Simulation summary

formula & space group & functional & remark & K_0 [GPa] \\
\hline
Ti5FeN6 & C2/m & MACE-MPA-0 (machine-learned potential) & not the ground state & 195 \\
orthorhombic Au4MgTi & Cmmm, No. 65 & PBEsol & - & 149 \\
RhAgAuZn3 & I4/mmm & PET-OMAD-S (machine-learned potential) & - & 134 \\
tetragonal ordered Zr0.5Ti0.5SiTe & P4mm, No. 99 & PBEsol & - & 81 \\
orthorhombic Cu2MgSiTe4 & Pmn21, No. 31 & MACE-MPA-0 (machine-learned potential) & - & 46 \\
monoclinic AuCaGaIn & C2/m, No. 12 & PBEsol & - & 70 \\
trigonal As2Li3Y & P-3m1, No. 164 & PET-MAD-S 1.6 (machine-learned potential) & - & 56 \\
hexagonal HfSn6V6 & P6/mmm, No. 191 & PET-MAD-S 1.6 (machine-learned potential) & - & 114 \\